First-principles data

We ran DFT-r2SCAN on B substituting for Ga neighboring a missing Ga atom (BGa–VGa) in cubic gallium monoarsenide (charge -1, Cs symmetry, local vibrational mode: the highest of 3, mainly a stretch of As-B) and found that its ν_harm is 499 1/cm, its harmonic mode frequency ω (64-site supercell, Brillouin zone sampled at one point) is 503 1/cm and its harmonic LVM frequency for ¹⁰B instead of ¹¹B at the defect B site is 522 1/cm.
We ran G0W0@ωB97X-D3(BJ)//ωB97X-D3(BJ) on gaseous Sn(SiH3)3 (name: tris(silyl)tin) (remark: not checked against measurements) and found that its binding energy of occupied level 1 counted down from the HOMO, degenerate levels counted once is 7.6 eV, its binding energy of occupied level 2 counted down from the HOMO, degenerate levels counted once is 9.6 eV, its binding energy of occupied level 3 counted down from the HOMO, degenerate levels counted once is 9.8 eV, its binding energy of occupied level 4 counted down from the HOMO, degenerate levels counted once is 12.6 eV, its binding energy of occupied level 5 counted down from the HOMO, degenerate levels counted once is 12.8 eV and its binding energy of occupied level 6 counted down from the HOMO, degenerate levels counted once is 14.1 eV.
We ran r2SCAN on HSE06 geometries on Ti substituting for Ge (TiGe) in α-quartz germanium(IV) oxide in P3_121 (charge +1, spin 1/2, about C1 symmetry, nucleus: Ge with 4 O at 1.73 to 1.76 Å, 4.22 Å from the atom with the most spin) (remark: a lower, rearranged state exists; the isotropic part lacks core polarization) and found that its a_iso(⁷³Ge) is 2.54 MHz and its ⁷³Ge anisotropic hf coupling A_aniso (A∥ = A_iso + 2A_aniso) is -0.04 MHz.
When a freestanding (-111)-oriented monoclinic HfO2 (P21/c) thin film with a thickness of 6 cation layers (with 2 H2O taken up on each face, doped with 2 La for Hf and 1 O vacancy per 44 Å² cell, dopants in the middle layers) is calculated with LDA on r2SCAN+rVV10 geometries (remark: not checked against measurements), the La dopant formation energy with hexagonal La2O3 as source and monoclinic HfO2 as sink is 0.882 eV per La.
We ran DFT-r2SCAN on an O atom (bonded to 2 In and 2 Zn; 2.94 Å from the defect) at an O vacancy holding two H (charge 0; as two H on metals; the missing O was bonded to 2 In and 2 Zn; nearest metals Zn at 1.8 Å, In at 2.2 Å, In at 2.4 Å, Zn at 2.6 Å and Ga at 3.3 Å) in amorphous In-Ga-Zn oxide (In:Ga:Zn = 1:1:2) (remark: such values missed their lab check; a learned potential made the glass) and found that its ¹⁷O quadrupolar coupling constant C_Q is 2.81 MHz and its quadrupole asymmetry parameter η is 0.42.
When Se on Si's site in zinc-blende SiGe in F-43m (an ordered alloy, charge +1, spin 1/2, about Td symmetry, nucleus: Ge with 4 Si at 2.40 Å, 3.78 Å from the atom with the most spin, mean of 12 alike) is calculated with PBEsol on HSE06 geometries, the N↑ − N↓ in the atom's Voronoi cell is 0.009 electrons.
When the gas-phase dissociative electron attachment e⁻ + Ta(NEt)F3 → TaF3⁻ + NEt is calculated with CCSD(T)//ωB97X-D3(BJ) (remark: not checked against measurements), the 0 K thermochemical limit for the reaction is 5.10 eV.
When a Zn atom (bonded to 4 O; 3.73 Å from the defect) at an O vacancy (charge 0; the missing O was bonded to 3 Ga; nearest metals Ga at 1.2 Å, Ga at 1.7 Å, Ga at 3.0 Å, Zn at 3.1 Å and Ga at 3.5 Å) in amorphous 1:4:1 indium-gallium-zinc oxide is calculated with HSE06 on r2SCAN geometries (remark: such values missed their lab check; a learned potential made the glass), the electric quadrupole interaction constant C_Q(⁶⁷Zn) is 19.2 MHz.
We ran r2SCAN on HSE06 geometries on Cl substituting for O neighboring Cl substituting for O (ClO–ClO) in sapphire (aluminum(III) oxide) (charge +1, spin 1/2, about C1 symmetry, nucleus: O with 4 Al at 1.87 to 1.97 Å, 2.61 Å from the atom with the most spin) (remark: this charge is never the stable one; in a test radical the isotropic part was over 25% off the all-electron value) and found that its isotropic hyperfine interaction with the oxygen-17 nucleus is -126 MHz and its anisotropic ¹⁷O hyperfine coupling constant b (A∥ = a + 2b) is -12.1 MHz.
We ran HISS on a substitutional Al impurity neighboring a substitutional Zn impurity (AlSi–ZnSi) in diamond cubic elemental silicon in Fd-3m (net spin 1 μB at charge 0 and 0 μB at charge -1) (remark: such values missed their lab check) and found that its vertical emission energy for radiative electron capture at charge state 0 is 0.97 eV and its vertical optical ionization energy, hole to the valence band, initial charge state 0 is 0.45 eV.
When the reaction N2H4* + Br* → NH2NH* + HBr* on Mo(321) precovered with 6.3 Br per nm² (1.11 nm² cell) is calculated with rev-vdW-DF2 (remark: the layer rearranges into a higher form than its reference, and a lower one may exist), the length of the breaking N-H bond in the transition state is 1.65 Å, the H–Br distance in the transition state, forming bond is 1.56 Å, the abs(ν_imag) at the TS, rigid slab is 348 1/cm, the q_ads(TS), net Bader charge is -0.48 e and the E_ZPE(TS) − E_ZPE(IS) is -0.21 eV.
We ran r2SCAN + T-matrix and Boltzmann transport on Mn substituting for Ga (MnGa) in monoclinic gallium sesquioxide (octahedral Ga site, charge +1, 3 unpaired electrons, no free-carrier scattering, averaged over directions) (remark: this method missed its lab check on dopants that give free carriers; the defect's scattering is probably a little low; leaves out scattering by the defect's spin or reorientation) and found that its lattice contribution to the thermal conductivity at 300 K with 1 × 10¹⁷ defects per cm³ is 18.7 W m⁻¹ K⁻¹, its phonon heat conductivity for 1 × 10¹⁸ defects per cubic centimetre at 300 K is 18.7 W m⁻¹ K⁻¹, its phonon thermal conductivity at 300 K and a defect density of 1 × 10¹⁹ cm⁻³ is 18.6 W m⁻¹ K⁻¹, its lattice thermal conductivity κ_L (300 K, 1e20 defects/cm³) is 17.8 W m⁻¹ K⁻¹ and its lattice thermal conductivity at 300 K for a defect concentration of 1 × 10²¹ cm⁻³ is 13.7 W m⁻¹ K⁻¹.
When an In atom (bonded to 6 O; to 5 O without the defect; 3.89 Å from the defect) at interstitial H (charge +1; as a hydroxyl; nearest metals Zn at 2.5 Å, Zn at 2.5 Å, Zn at 2.6 Å, In at 2.7 Å and In at 3.2 Å) in amorphous 2:1:3 indium-gallium-zinc oxide is calculated with LAK on r2SCAN geometries (remark: such values missed their lab check, which had only other elements; a learned potential made the glass; includes a lasting rearrangement of the glass), the ¹¹⁵In NMR quadrupolar coupling parameter C_Q is 93 MHz.
When S substituting for O neighboring Ta substituting for Hf (SO–TaHf) in monoclinic hafnium(IV) oxide in P2_1/c (charge 0, spin 1/2, on the O site with 3 Hf at a mean 2.08 Å, about C1 symmetry, nucleus: Ta with 6 O at 2.08 to 2.21 Å and 1 S at 2.32 Å, part of the defect and with the most spin) is calculated with PBEsol on HSE06 geometries (remark: transition-metal guests' couplings missed their lab check; the orbital term is left out, and may be large; the isotropic part lacks core polarization), the ¹⁸¹Ta anisotropic hyperfine parameter b (A∥ = a + 2b) is -48.1 MHz.
We ran DFT-r2SCAN on a Ga atom (bonded to 4 O; 3.78 Å from the defect) at interstitial H (charge +1; as a hydroxyl; nearest metals Ga at 2.4 Å, Ga at 2.4 Å, Zn at 2.6 Å, Zn at 2.7 Å and In at 2.8 Å) in amorphous 1:2:1 indium-gallium-zinc oxide (remark: such values missed their lab check; a learned potential made the glass) and found that its quadrupole interaction constant C_Q of the ⁷¹Ga nucleus is 12.0 MHz and its quadrupole asymmetry parameter η is 0.84.
We ran rev-vdW-DF2//r2SCAN+rVV10 on the reaction NH3(g) → NH2* + H* (dissociative adsorption; NH2 goes to the In rest atom and H to the In adatom) at an adatom and the nearest rest atom (bare In and bare In) on 2×2 In adatom structure of clean InN(0001) (1.30 nm² cell) (remark: not checked against measurements; its electronic state is in doubt; the path was followed in a higher electronic state) and found that its energy of reaction, from isolated reactants to product is -1.22 eV.